First-principles data

At the SCAN+rVV10 level, Rb2IrClBr5 [I4mm] shows a theoretical band gap of 0.00 eV.
According to DFT-PBEsol, CsBiSSe [R3m] has a theoretical band gap of 1.13 eV.
According to DFT-HSE06, a (100)-oriented tetragonal Ti<sub>2</sub>MoGa<sub>2</sub> surface [P4/mbm, #127] (13.5 Å thin film) has a theoretical band gap of 0.00 eV.
At the DFT-r2SCAN level, monoclinic Fe<sub>2</sub>P<sub>2</sub>O<sub>7</sub> (iron(II) pyrophosphate) [C2/m, #12] (remark: doubtful: the run may have ended in a false, metastable or unconverged electronic or spin state) shows a theoretical band gap of 0.36 eV.